Cl-covered monoclinic HfO<sub>2</sub>(-111), 9.2 Cl atoms/nm², ligand transfer Cl* + H(Me2amd) → Me2amd* + HCl (Me2amd = N,N'-dimethylacetamidinate), which hands Me2amd to a top Hf atom (originally bonded to 4 O and 3 Cl), 1.31 nm² cell
functional: HSE06-D3(BJ)//r²SCAN+rVV10
remark: not checked against measurements; a far lower form of the product probably exists; a surface atom is also pulled from its site; includes the strain of a crowded layer; the product has a lower form
reaction energy (from the separated reactants to the separated products): 1.58 eV